Computed values

wurtzite GaN with Si on 12.5% of the cation sites and compensating vacancies on 4.17% of the cation sites, stress-free, one quasi-random Ga40Si6N48 cell, single domain; DFT (LDA) (remark: the same calculation in r2SCAN+rVV10 missed its lab check); piezoelectric strain coefficient d33 3.0 pm/V; piezoelectric strain coefficient d31 -1.5 pm/V; piezoelectric strain coefficient d15 -3.4 pm/V; substrate-clamped piezoelectric response d33,f along c 2.25 pm/V
dissociation step *CH3CH(C)NC(CH3)NCH(CH)CH3 → *CH3CH(CH)NC(CH3)N + *CH3CHC on the (0001) facet of Co; harmonic transition-state theory on r2SCAN+rVV10//rev-vdW-DF2 (remark: the same calculation in rev-vdW-DF2 missed its lab check on barriers; its magnetic state may differ from rev-vdW-DF2's); log10(kf/s⁻¹) at 200 °C 11.3; log10(kf/s⁻¹) at 300 °C 11.6; log10(kf/s⁻¹) at 400 °C 11.9; log10 of the reverse reaction rate per site in s⁻¹ at unit coverages and 300 °C 2.3
gaseous CClBrI2, name: bromochlorodiiodomethane; ωB97X-D3(BJ); ZPVE 0.206 eV; lowest vibrational frequency in the harmonic approximation 108 cm^-1; largest harmonic wavenumber 792 cm^-1
CH3CCH adsorbed on Mo(110); detailed balance with unit sticking on RPBE//rev-vdW-DF2 (remark: the same calculation in rev-vdW-DF2 missed its lab check on binding energies); common logarithm of the desorption rate coefficient k_des in s⁻¹ at 200 °C -14.9; common logarithm of the desorption rate coefficient k_des in s⁻¹ at 300 °C -9.3; common logarithm of the desorption rate coefficient k_des in s⁻¹ at 400 °C -5.3
α-cristobalite SiO2(101) with 4.9 single silanols per nm², Hf atom (in C8H12HfNO2; bonded to N, 2 O and 5 C, and to O of the surface) of the adsorbed product of the step O-Hf(C5H5)(NMe2)2* + HCOOH → O-Hf(C5H5)(NMe2)(O2CH)* + HNMe2 (earlier: HfCp(NMe2)3 binds at O-H and loses NMe2 as HNMe2), coverage 0.61 per nm²; r2SCAN+rVV10 (remark: the product may have lower forms); d(Hf–N) 2.01 Å; smallest bonded Hf–O distance 2.21 Å; d_max(Hf–O) 2.35 Å; smallest bonded Hf–C distance 2.47 Å; d_max(Hf–C) 2.50 Å; Hf(adsorbate)-O(surface) bond distance 1.98 Å
rhombohedral YOF (space group #166), yttrium-site zirconium; DFT-HSE06 (remark: a further charge may be stable; this method missed its lab check); maximum stable charge state 1 e
alpha-Al2O3 (space group #167), vacancy on the aluminum sublattice paired with aluminum-site carbon, charge 0, spin 1, about C1 symmetry, nucleus: O with 3 Al at 1.87 to 1.99 Å, with the most spin; DFT-HSE06 (remark: the ground state is unsure); smallest-magnitude principal value of the ¹⁷O hyperfine tensor 34.7 MHz; ¹⁷O A-tensor eigenvalue of intermediate magnitude 34.8 MHz; principal component of A(¹⁷O) with the largest absolute value -148 MHz; core correction A1c to the ¹⁷O Fermi-contact hyperfine coupling 51.3 MHz
Al on Hf's site in a stack of amorphous HfO2 and amorphous SiO2 between TiN(001) electrodes with 1.7 more O per nm², 11.1 Å from the electrode's outer plane at interface 1 (with the amorphous HfO2) and 1.1 Å from the boundary between the oxides, in the amorphous HfO2, at a site bonded to 6 O, 8.6×10¹³ per cm²; DFT-r2SCAN (remark: one site in one model); q at EF of the electrode -1 e; electron transfer to the electrode from the defect (QTAIM/Bader), number of electrons -0.41; aluminum Bader charge 2.60 e; shortest bond distance from the Al atom, to a neighboring O 1.74 Å
the gas-phase dissociative electron attachment e⁻ + GeH2I → GeH2 + I⁻; r2SCAN-D4//ωB97X-D3(BJ) (remark: not checked against measurements); thermodynamic threshold (T = 0 K) -0.91 eV
rock salt AlN with In on 4.17% of the cation sites, stress-free, one quasi-random Al46In2N48 cell; HSE06 on r2SCAN+rVV10 geometries (remark: the same calculation in r2SCAN+rVV10 missed its lab check); E − Ewz 350.6 meV per formula unit
hydroxylated (-111) face of monoclinic-phase ZrO2 bearing 4.5 bridging OH groups per square nanometer, surface Zr atom (bonded to 6 O, and to S of the adsorbate; 1.6 Å below the adsorbate-free surface's top heavy atom) beside intact adsorbed EtSH, θ = 0.75 nm⁻²; HSE06 ΔSCF on r2SCAN+rVV10 geometries (remark: its lab check passed, but had no case like this; at best metastable, as a reacted form is lower; less sure for a transition metal in a compound); Zr 3d5/2 CLS relative to the substrate component -0.27 eV
reaction Al(C2H5)3(g) + 1/4 [CuCl]4(g) → Cu(s) + Al(C2H5)2Cl(g) + 1/2 C2H4(g) + 1/2 C2H6(g); optB88-vdW//rev-vdW-DF2 (remark: this method missed its lab check, putting depositions too far uphill); electronic energy of reaction -1.25 eV; reaction free energy ΔG(T = 200 °C, pi = 1 bar for each gas) -1.69 eV; reaction free energy ΔG(T = 300 °C, pi = 1 bar for each gas) -1.78 eV; reaction free energy ΔG(T = 400 °C, pi = 1 bar for each gas) -1.86 eV
chlorine transfer from adsorbed HfCl3 to the Si-terminated HfSi(210) surface (b < c < a setting) to form adsorbed HfCl2; r2SCAN+rVV10//rev-vdW-DF2 (remark: this method puts whole depositions too far uphill); energy change of the surface reaction, each species adsorbed on its own 0.69 eV
gaseous AuS, name: gold monosulfide; ωB97M-V//ωB97X-D3(BJ) (remark: not checked against measurements); vertical ionization potential 8.89 eV; adiabatic ionisation energy 8.88 eV; EA (vertical) 2.28 eV; electron affinity (adiabatic) 2.27 eV; E(neutral) − E(anion) at the anion's equilibrium geometry 2.28 eV
gaseous Ir(Me-amd)(cod), name: (1,5-cyclooctadiene)(N,N'-dimethylacetamidinato)iridium; ωB97X-D3(BJ); Ir–N distance (center to ligand) 2.090 Å; shortest center-to-ligand Ir-C distance 2.086 Å; longest centre–ligand distance r_max(Ir–C) 2.105 Å; bond angle ∠(N–Ir–N) 63 deg; smallest N-Ir-cod angle 148 degrees; largest N-Ir-cod angle 149 degrees
amorphous In-Ga-Zn-O (In:Ga:Zn = 2:1:3), Zn atom (bonded to 4 O; 3.53 Å from the defect) at an O vacancy holding two H (charge +2; as one H on metal and a hydroxyl; the missing O was bonded to 1 In and 2 Zn; nearest metals Zn at 1.9 Å, In at 2.2 Å, Zn at 2.4 Å, In at 3.1 Å and Zn at 3.6 Å); LAK on r2SCAN geometries (remark: such values missed their lab check; a learned potential made the glass); ⁶⁷Zn NQCC (C_Q) 22.1 MHz